Calculations on Zn substituting for Al at the Σ5 (310)[001] symmetric tilt grain boundary in CsCl-type RhAl (substituting on the most compressed Al site, one solute atom per 0.84 nm²) with r²SCAN (remark: not checked against measurements) yield a segregation energy E_seg (zero: solute substituting in bulk RhAl, negative: bound) of 0.39 eV.